{"compound": "TS2 for cleavage of the Al–P bond of the AlP model cluster AlCl₂(H₂O)-PH₂ by HF in water", "system": "3 further explicit waters, etchant at 1 mol/L, a path on which the metal first binds the new group; at this point: Al-F forms and H transfer", "method": "B3LYP-D4/C-PCM", "Al–P distance to the leaving group [Å]": 2.525, "magnitude of the imaginary vibrational frequency [cm-1]": 160, "interatomic distance r(Al-F) for the developing bond [Å]": 2.663, "angle between the forming bond and the leaving-group bond [deg]": 82}